tetragonal Ir4RhNi in No. 123 by r²SCAN -> magnetic moment per atom 0.00 μB/atom
monoclinic WGaSr2O6 in No. 14 by r2SCAN+U -> magnetic moment per atom 0.10 μB/atom
MnPt5Ag2 in I4/mmm by r²SCAN -> magnetic moment per atom 0.67 μB/atom
AgPbMn2Cl8 in P-1 by r2SCAN+U+rVV10 -> magnetic moment per atom 0.75 μB/atom
orthorhombic Ni9La2Sb in No. 65 by r²SCAN -> magnetic moment per atom 0.09 μB/atom
trigonal Cd2NaCs3F9 in No. 164 by r²SCAN -> magnetic moment per atom 0.07 μB/atom
tetragonal InRh4Sr2Sb3 in No. 115 by r²SCAN -> magnetic moment per atom 0.06 μB/atom
monoclinic TiYSi2O7 in No. 5 by r2SCAN+U -> magnetic moment per atom 0.09 μB/atom
SrLa8Co2 in C2/m by r²SCAN -> magnetic moment per atom 0.00 μB/atom
monoclinic Al2GaCa8 in No. 12 by r²SCAN -> magnetic moment per atom 0.07 μB/atom
triclinic C14H30CoN2O16 in No. 2 by r2SCAN+U+rVV10 -> magnetic moment per atom 0.05 μB/atom
monoclinic FeMo2W8 in No. 12 by r²SCAN -> magnetic moment per atom 0.00 μB/atom
Ce6Pd13Cd4 in Im-3m by r²SCAN -> magnetic moment per atom 0.00 μB/atom
triclinic MnLiNa2Cl6 in No. 1 by r2SCAN+U -> magnetic moment per atom 0.40 μB/atom
La5Ni2In in I4/mcm by r²SCAN -> magnetic moment per atom 0.07 μB/atom
tetragonal SnCoSr2O6 in No. 123 by r2SCAN+U -> magnetic moment per atom 0.00 μB/atom
hexagonal Hg2Eu in No. 191 by r²SCAN -> magnetic moment per atom 0.00 μB/atom
CeYO2Te in I4mm by r²SCAN -> magnetic moment per atom 0.20 μB/atom
orthorhombic InNiFrF6 in No. 74 by r2SCAN+U -> magnetic moment per atom 0.00 μB/atom
triclinic CuCeLi2Cl8 in No. 2 by r2SCAN+rVV10 -> magnetic moment per atom 0.00 μB/atom
tetragonal FeMnCaC2 in No. 119 by r²SCAN -> magnetic moment per atom 0.54 μB/atom
rhombohedral SnCe3K3Se8 in No. 166 by r2SCAN+rVV10 -> magnetic moment per atom 0.17 μB/atom
orthorhombic MnPb2BaSe4 in No. 63 by r2SCAN+rVV10 -> magnetic moment per atom 0.00 μB/atom
tetragonal CuNi2Mn in No. 119 by r²SCAN -> magnetic moment per atom 0.07 μB/atom